Crystal & Symmetry & Theory & Electronic permittivity by r2SCAN \\
\hline
double perovskite barium yttrium niobate & - & DFT-r2SCAN & 4.43 \\
Pb3TiO5 & No. 1 & DFT-r2SCAN & 5.25 \\
SrMg(CO3)2 & R-3 & DFT-r2SCAN & 2.60 \\
RbBaBO3 & C2/m & DFT-r2SCAN & 3.01 \\
TaI3Br & No. 5 & DFT-r2SCAN & 6.10 \\
barium hexafluoridoplatinate(IV) & No. 148 & DFT-r2SCAN & 2.73 \\
SrHfF6 & No. 225 & DFT-r2SCAN & 1.82 \\
Y3CHSe2 & P63/mmc & DFT-r2SCAN & 10.50 \\
LaMoN3 & No. 161 & DFT-r2SCAN & 11.80 \\
potassium hexafluorotantalate(V) & No. 132 & DFT-r2SCAN & 2.00 \\
ThTi2O6 & C2/m & DFT-r2SCAN & 5.06 \\
CdAl3P3Se & No. 156 & DFT-r2SCAN & 7.16 \\
CsAlS2 & No. 215 & DFT-r2SCAN & 2.85 \\
hexagonal magnesium boronitride & - & DFT-r2SCAN & 3.84 \\
rubidium hexafluoroniobate(V) & No. 225 & DFT-r2SCAN & 1.69 \\
rubidium hydroselenide & No. 129 & DFT-r2SCAN & 3.18 \\